Crystal; Space group; Case; measured; Functional; Shear modulus of elasticity [GPa]; Modulus of elasticity [GPa]
cristobalite-type BAsO4; I-4; -; -; PBE; 43; 102
BeP2N4; Fd-3m; -; -; PBE; 249; 569
NaCl-type ZrS; -; -; -; r2SCAN; 55.8; 148
ordered Cs0.5Na1.5ThF6; P3; -; -; r2SCAN; 13.2; 34
MnPdP; P-62m; -; -; r2SCAN; 38; 103
Ca3SiO5; P4/mmm; no spin; Ca3SiO5 (phase not stated): Young's modulus 135 GPa; r2SCAN; 103; 253
Nb3PS3; P6_3/m; -; -; r2SCAN; 53; 135
Bi3NF6; Pbcm; -; -; r2SCAN+rVV10; 30; 78
NiHfF6; R-3; -; -; r2SCAN+U; 27; 51
CrB4; Immm; -; -; r2SCAN; 274; 623
Mg2TiO3(TeO3); R-3; -; -; r2SCAN+rVV10; 42; 102
OsIr2PtSi4; Pm; without spin polarization; -; r2SCAN; 107; 277
GdPt4In; F-43m; -; -; r2SCAN; 59; 159
BaZn5; Cmcm; -; -; r2SCAN; 34; 84
EuOs4Si4; I4/mmm; -; -; r2SCAN; 104; 266
Ti2NiAl7; I4/mmm; -; -; r2SCAN; 95; 226
marcasite-type MnSb2; -; without spin polarization; -; r2SCAN; 53; 136
KNi5BeAs2; P4/mmm; -; -; r2SCAN; 38.7; 98
Mo3B2; P4/mbm; -; -; r2SCAN; 183.3; 461
BaCo2Ge2; I4/mmm; -; -; r2SCAN; 45; 111
Rb2ScF5; P4/mmm; -; -; r2SCAN+rVV10; 14; 35
TiTaN2; P63/mmc; -; -; PBE; 169.6; 429
GdAuCd; P-62m; -; -; r2SCAN; 31; 83
SrTiN2; P4/nmm; -; -; r2SCAN; 56; 148
TlScS2; P6_3/mmc; -; -; r2SCAN+rVV10; 33; 84
Ni4Pt5Al9; P-3m1; -; -; PBE; 37.2; 104
LaRh3; R-3m; -; -; PBE; 35.4; 98
Rb2MgBr4; I4/mmm; -; -; r2SCAN+rVV10; 9; 23
KAu2; Fd-3m; no spin; -; r2SCAN; 19; 53
BaSrPb; Pnma; -; -; r2SCAN+rVV10; 15.6; 38.9
Ti3MoC2Se2; P2_1/m; -; -; PBE; 100; 249
ordered K0.5Na0.5Te; Pmma; -; -; r2SCAN+rVV10; 7; 18